Simulation summary

HSE06 hybrid DFT gives a Pd8 Pt2 Rh1(110) slab (C2/m) (film 11.2 angstroms in thickness) (remark: doubtful: it includes the strain energy of another functional's geometry) a surface energy σ of 1.75 J m⁻².
r2SCAN meta-GGA predicts that an Al3 Co1 Ni1 Rh1(11-20) slab (P3m1) (film 8.2 angstroms in thickness) has a density of states within about 0.2 eV of the Fermi energy of 0.452 states/eV per atom, a spin polarisation near the Fermi level of 1.35 % and a largest local magnetic moment (spin contribution) of 1.321 μ_B.